compound & symmetry & system & theory & remark & result \\
\hline
homogeneous gas reaction in which NiCl$_{2}$ and Zn(C$_{2}$H$_{5}$)$_{2}$ swap ligands to yield Ni(C$_{2}$H$_{5}$)Cl and Zn(C$_{2}$H$_{5}$)Cl & - & - & r2SCAN-D4//ωB97X-D3(BJ) & not checked against measurements & enthalpy change of the reaction at 298 K -37.9 kJ/mol \\
rhombohedral LaAlO3 & R-3c & interstitial In, in the lowest form on its migration path & GGA-PBEsol & rough, as the host's stress is far from linear; depends on the cell's size; a rival form or path lies close; not checked against measurements & relaxation volume at charge +1, Fermi level at the top of the valence band 31.2 Å³; ΔV$_{rel}$ (q = +1, E$_{F}$ = E$_{C}$) 30.0 Å³ \\
In-Ga-O in the amorphous phase (In:Ga at. ratio 1:5) & - & O atom (bonded to 1 In and 2 Ga; 3.20 Å from the defect) at an O vacancy (charge +2; the missing O was bonded to 3 Ga; nearest metals Ga at 1.6 Å, Ga at 2.0 Å, Ga at 2.1 Å, In at 2.9 Å and Ga at 3.6 Å) & LAK on r2SCAN geometries & such values missed their lab check; a learned potential made the glass & nuclear quadrupole coupling constant C_Q of ¹⁷O 4.62 MHz \\
the reactant complex of the gas-phase abstraction MoH2(EtCp)2 + OH → MoH(EtCp)2 + H2O & - & doublet & ωB97M-V//ωB97X-D3(BJ) & not checked against measurements & enthalpy change from the free reactants at 298 K -137.0 kJ/mol \\
h-BN & P63/mmc & C on B's site next to Mg on B's site, at the measured lattice, charge 0, C1 symmetry & HSE06 hybrid DFT & - & minimum C-N bond distance at the defect site 1.300 angstrom \\
bare Ni(111) & - & ordered monolayer of the thiol C18H38S (R-SH → RS* + ½ H2, R = octadecyl), 5.5 molecules per nm², 2 per cell & BEEF-vdW on rev-vdW-DF2 geometries & not checked against measurements & reaction energy per molecule relative to the uncoated surface and gas-phase molecules (negative = favorable) -2.27 eV; work function of the bare surface 5.27 eV \\
hydroxyl-covered monoclinic ZrO$_{2}$($\bar{1}$11) with 4.5 bridged OH groups per nm² & - & band of the rock of CH3 bonded to Si (the higher in wavenumber of 2 such; 3 modes per cell) at the reacting site after the step O-H* + SiMe3(NMe2) → O-SiMe3* + HNMe2, cell area 1.3 nm² & r2SCAN+rVV10 & not checked against measurements; the product may have lower forms & IR intensity per cell with the field normal to the surface 1.5 km/mol \\
α-cristobalite SiO2(101) with 4.9 single silanols per nm² & - & band of the Si-O stretch of O bonded to La and Si (one mode per cell) at the reacting site after the step La-O-H* + HfCl4 → La-O-HfCl3* + HCl (earlier: LaCp3 binds at O-H and loses Cp as CpH, then H2O replaces the grafted group's Cp with OH, releasing CpH (twice)), 1.6 nm² cell & r2SCAN+rVV10 & the product may have lower forms & avg. bond length (stretching bonds) 1.587 angstrom; Cartesian interatomic force constant along the bond 31.7 eV/Å²; participation of the named motion in the band 62 % \\
reaction MoCp2Cl2* → Mo(cyclo[CCHCHCHCH])CpCl2* + H* on Mo(110) precovered with 14.3 Zn per nm² & - & surface cell area 1.75 nm² & optB88-vdW//rev-vdW-DF2 & the same calculation in rev-vdW-DF2 missed its lab check on clean surfaces' barriers; the barrier may be too high, as the path starts above the reactants' lowest state & forward activation barrier from the adsorbed reactant 1.20 eV; energy of the activated complex relative to the reactant in the gas phase -0.16 eV \\
bare rutile TiO2(110) & - & N atom (in C6H18HfN3; bonded to 2 C and Hf, and to Ti of the surface; one of 2 alike) of reacted Hf(NMe2)4 (split into C6H18HfN3 (on O and Ti) and C2H6N (on Ti)), coverage 0.87 per nm² & r2SCAN ΔSCF on r2SCAN+rVV10 geometries & its lab check passed, but had no case like this; other products may be lower & N 1s BE (vs. E$_{vac}$ of the adsorbate-free surface, one-point calibration to experiment) 403.91 eV \\
OH adsorbate on a bare m-WO$_{3}$(001) slab & - & intact molecule, surface coverage 0.92 nm^-2 & HSE06-D3//r2SCAN+rVV10 & not checked against measurements & E$_{ads}$ (negative for stable adsorption) -0.66 eV \\
N-covered Si(100) at 6.8 N atoms/nm², starting from the clean p(2×2) buckled-dimer surface & - & reaction 1/2 N2(g) → N(surface), 1.18 nm² surface cell & RPBE//r2SCAN+rVV10 & r2SCAN+rVV10 missed its lab check on metals; a rebuilt layer, which a real surface needn't reach & integral reaction energy at this coverage, averaged from zero coverage -0.83 eV; ΔE$_{r}$ averaged over the coverage interval starting at 3.4 nm⁻² and ending at this coverage -0.82 eV \\